Calculated properties

A Cl atom (in Cl3Ti; bonded to Ti; accepting 2 H bonds from O) of the adsorbed product of the step O-H* + TiCl4 → O-TiCl3* + HCl on SnO₂(110) (rutile), hydroxylated, with 4.7 terminal OH/nm² and 4.7 bridging OH/nm² (θ = 0.78 nm⁻²) was studied in r2SCAN ΔSCF on r2SCAN+rVV10 geometries (remark: its lab check passed, but had no case like this; the product may have lower forms), where its BE(Cl 2p3/2) relative to E_vac of the surface prior to adsorption (single-line experimental calibration) equals 203.75 eV.

Within RPBE ΔSCF on r2SCAN+rVV10 geometries, a Cl atom (in Cl2Si; bonded to Si) of reacted SiHCl3 (split into Cl2Si (on Rh), H (on Rh) and Cl (on Rh)) on bare Rh(111) (coverage 1.01 per nm²) (remark: its lab check passed, but had no case like this; other products may be lower) is found to have a BE(Cl 2p3/2) relative to the Fermi edge with single-line experimental calibration of 198.94 eV.

Within RPBE ΔSCF on r2SCAN+rVV10 geometries, a Cl atom (bonded to Ti, and to Co of the surface; one of 2 alike) of intact adsorbed TiCl4 on clean (0001) surface of cobalt (θ = 1.19 nm⁻²) (remark: its lab check passed, but had no case like this) is found to have a BE(Cl 2p3/2) relative to the Fermi edge with single-line experimental calibration of 198.41 eV.

A Cl atom (bonded to Ta; Cl-Ta 2.23 Å) of intact adsorbed TaCl5 on F-covered Si(100)-p(2×1) with all dimers doubly occupied (one F per dimer Si) (θ = 0.85 nm⁻²) was studied in HSE06 ΔSCF on r2SCAN+rVV10 geometries (remark: its lab check passed, but had no case like this; less sure, as electrons probably drifted into a level that the hole pulls down), where its BE(Cl 2p3/2) relative to E_vac of the surface prior to adsorption (single-line experimental calibration) equals 205.80 eV.

A Cl atom (bonded to Si; Cl-Si 2.21 Å) of intact adsorbed Si2Cl6 on pristine monoclinic ZrO₂(1̄11) (θ = 0.75 nm⁻²) was studied in HSE06 ΔSCF on r2SCAN+rVV10 geometries (remark: its lab check passed, but had no case like this; at best metastable, as a reacted form is lower), where its BE(Cl 2p3/2) relative to E_vac of the surface prior to adsorption (single-line experimental calibration) equals 203.25 eV.

Within r2SCAN ΔSCF on r2SCAN+rVV10 geometries, a Cl atom (in Cl3Ge; bonded to Ge) of reacted GeCl4 (split into Cl3Ge (on Hf and O) and Cl (on Hf)) on pristine monoclinic HfO₂(1̄11) (θ = 0.76 nm⁻²) (remark: its lab check passed, but had no case like this; other products may be lower) is found to have a BE(Cl 2p3/2) relative to E_vac of the surface prior to adsorption (single-line experimental calibration) of 205.64 eV.

A Cl atom (in Cl5Mo; bonded to Mo; accepting an H bond from O; one of 5 alike) of reacted MoCl5 (turned into Cl5HMoO (with OH from the slab, with no bond to the surface)) on hydroxyl-covered (0001) face of alpha-Al₂O₃ bearing 15.3 bridged OH groups per square nanometre (θ = 0.73 nm⁻²) was studied in HSE06 ΔSCF on r2SCAN+rVV10 geometries (remark: its lab check passed, but had no case like this; other products may be lower), where its BE(Cl 2p3/2) relative to E_vac of the surface prior to adsorption (single-line experimental calibration) equals 202.62 eV.

A Cl atom (bonded to Ti, and to Ta of the surface; one of 4 alike) of intact adsorbed TiCl4 on TaN(100) (cubic, clean, distorted) (θ = 0.65 nm⁻²) was studied in PBEsol ΔSCF on r2SCAN+rVV10 geometries (remark: its lab check passed, but had no case like this; the thin slab distorts; the surface is metastable, as it has a lower form; the slab is probably too thin, so it may be 0.4 eV off), where its BE(Cl 2p3/2) relative to the Fermi edge with single-line experimental calibration equals 199.41 eV.

A Cl atom (in Cl4Ta; bonded to Ta) of reacted TaCl5 (split into Cl4Ta (on Al and N) and Cl (on Al)) on pristine AlN (101̄0) facet (θ = 1.08 nm⁻²) was studied in PBEsol ΔSCF on r2SCAN+rVV10 geometries (remark: its lab check passed, but had no case like this; other products may be lower), where its BE(Cl 2p3/2) relative to E_vac of the surface prior to adsorption (single-line experimental calibration) equals 203.52 eV.

A surface Cl atom (bonded to In of the adsorbate; 1.5 Å above the adsorbate-free surface's top heavy atom) beside reacted InMe3 (split into CH3ClIn (with Cl from the slab, on Si) and C2H6 (with no bond to the surface)) on Cl-terminated Si₀.₅Ge₀.₅(100)-(2×1) (one Cl per dimer atom) (θ = 0.82 nm⁻²) was studied in PBEsol ΔSCF on r2SCAN+rVV10 geometries (remark: its lab check passed, but had no case like this; one random arrangement of the alloy; other products may be lower), where its BE(Cl 2p3/2) relative to E_vac of the surface prior to adsorption (single-line experimental calibration) equals 203.28 eV.

A Cl atom (in Cl2Si; bonded to Si, and to Ti of the surface; one of 2 alike) of the adsorbed product of the step SiCl3* → SiCl2* + Cl* (earlier: Si2Cl6 dissociates at its bond to SiCl3; SiCl3 = trichlorosilyl) on pristine TiN (100) facet (θ = 0.86 nm⁻²) was studied in r2SCAN ΔSCF on r2SCAN+rVV10 geometries (remark: its lab check passed, but had no case like this; the program warned about the relaxation's electronic state; the product may have lower forms), where its BE(Cl 2p3/2) relative to the Fermi edge with single-line experimental calibration equals 199.85 eV.

Within HSE06 ΔSCF on r2SCAN+rVV10 geometries, a Cl atom (in a molecule with no bond to the surface; bonded to Hf; one of 2 alike) of intact adsorbed HfCp2Cl2 on SiO₂(101) (α-cristobalite, single SiOH: 4.9 nm⁻²) (θ = 0.61 nm⁻²) (remark: its lab check passed, but had no case like this) is found to have a BE(Cl 2p3/2) relative to E_vac of the surface prior to adsorption (single-line experimental calibration) of 204.25 eV.

Within HSE06 ΔSCF on r2SCAN+rVV10 geometries, a Cl atom (in Cl2Zr; bonded to Zr, and to Si of the surface) of reacted ZrCl4 (split into Cl2Zr (on N and Si) and 2 × Cl (on Si)) on bare β-Si₃N₄ (101̄0) surface (θ = 0.76 nm⁻²) (remark: its lab check passed, but had no case like this; other products may be lower) is found to have a BE(Cl 2p3/2) relative to E_vac of the surface prior to adsorption (single-line experimental calibration) of 206.63 eV.

A Cl atom (bonded to Zn of the surface; accepting 2 H bonds from S) of reacted HCl (split into Cl (on Zn) and H (on S)) on zb-ZnS(110) with one H₂S per outermost Zn, 1/3 dissociated into SH + H (θ = 0.82 nm⁻²) was studied in PBEsol ΔSCF on r2SCAN+rVV10 geometries (remark: its lab check passed, but had no case like this; the surface is metastable, as it has a lower form; other products may be lower), where its BE(Cl 2p3/2) relative to E_vac of the surface prior to adsorption (single-line experimental calibration) equals 202.91 eV.

Within PBEsol ΔSCF on r2SCAN+rVV10 geometries, a Cl atom (in Cl2Ti; bonded to Ti, and to W of the surface; one of 2 alike) of the adsorbed product of the step TiCl3* → TiCl2* + Cl* (earlier: TiCl4 dissociates at its bond to Cl) on clean (110) surface of tungsten (θ = 0.88 nm⁻²) (remark: its lab check passed, but had no case like this; the product may have lower forms) is found to have a BE(Cl 2p3/2) relative to the Fermi edge with single-line experimental calibration of 198.96 eV.

A Cl atom (bonded to 2 Ga of the surface; one of 2 alike) of reacted SiCl4 (split into Cl2Si (on O) and 2 × Cl (on Ga)) on bare β-Ga2O3(010) (coverage 0.73 per nm²) was studied in r2SCAN ΔSCF on r2SCAN+rVV10 geometries (remark: its lab check passed, but had no case like this; the surface is metastable, as it has a lower form; other products may be lower), where its BE(Cl 2p3/2) relative to E_vac of the surface prior to adsorption (single-line experimental calibration) equals 205.41 eV.